Simulation summary

formula  symmetry  method  density [g/cm³]  energy above competing phases [meV/atom]  observed
NaFeO2 (sodium ferrite)  Pmc2_1  r2SCAN+U  3.42  28  NaFeO2 (phase not stated): density 4.05 g/cm³